We ran r2SCAN shifted to the HSE06 gap on Na2HfSe2S [C2/m] and found that its n(589 nm) nearly ⊥ ab is 2.53, its n_b(589 nm) is 2.71 and its n (λ = 589 nm, E at 8° to a) is 2.78.
We ran r2SCAN shifted to the HSE06 gap on sodium ruthenium oxide (Na2RuO3) [C2/c] and found that its n(589 nm) nearly ⊥ ab is 2.16, its n (λ = 589 nm, E at 30° to a) is 2.89 and its 589 nm refractive index along an indicatrix axis inclined at 31° to b is 4.87.
We ran r2SCAN shifted to the HSE06 gap on K2Pd(CN)4 [P21/c] and found that its n (λ = 589 nm, E at 32° to a) is 1.47, its principal index of refraction at λ = 589 nm with vibration direction 29° from c is 1.71 and its n_b(589 nm) is 1.73.
When potassium lanthanum magnesium sulfide (KLaMgS3) [Pnma] is calculated with r2SCAN+rVV10 shifted to the HSE06 gap, the index of refraction for a-polarized light (589 nm) is 2.25, the n_b(589 nm) is 2.26 and the RI at 589 nm (along c) is 2.25.
When rubidium lead tin chloride (Rb3PbSn2Cl9) [P-3m1] is calculated with r2SCAN shifted to the HSE06 gap + spin-orbit coupling, the ordinary-ray index of refraction at a wavelength of 589 nm is 2.44 and the RI at 589 nm (along c) is 2.52.
When manganese iron niobium oxide (Mn3FeNb8O24) [P2] is calculated with r2SCAN+U shifted to the HSE06 gap, the n_b(589 nm) is 2.35, the refractive index at 589 nm nearly normal to the bc plane is 2.45 and the principal index of refraction at λ = 589 nm with vibration direction 3° from c is 2.49.
When strontium silver chromium telluride (SrAgCrTe3) [P2_1/m] is calculated with r2SCAN+rVV10 shifted to the HSE06 gap, the principal index of refraction at λ = 589 nm with vibration direction 17° from c is 3.12, the n_b(589 nm) is 3.21 and the n (λ = 589 nm, E at 32° to a) is 3.65.
We ran r2SCAN shifted to the HSE06 gap on Rb3Sc(OH)6 [R-3c] and found that its ordinary-ray index of refraction at a wavelength of 589 nm is 1.58 and its RI at 589 nm (along c) is 1.61.
We ran r2SCAN+rVV10 shifted to the HSE06 gap on CsY2InS4 [P-6m2] and found that its ordinary-ray index of refraction at a wavelength of 589 nm is 2.61 and its RI at 589 nm (along c) is 2.64.
When Fr3(B12H12)At [R-3m] is calculated with r2SCAN shifted to the HSE06 gap + spin-orbit coupling, the ordinary-ray index of refraction at a wavelength of 589 nm is 1.84 and the RI at 589 nm (along c) is 1.83.
We ran r2SCAN+U shifted to the HSE06 gap on double perovskite Mn2FeReO6 and found that its n (λ = 589 nm, E at 14° to a) is 1.23, its n_b(589 nm) is 1.60 and its principal index of refraction at λ = 589 nm with vibration direction 20° from c is 2.98.
When barium hexafluoronickelate(IV) (BaNiF6) [R-3m] is calculated with r2SCAN+U shifted to the HSE06 gap, the ordinary-ray index of refraction at a wavelength of 589 nm is 1.76 and the RI at 589 nm (along c) is 1.78.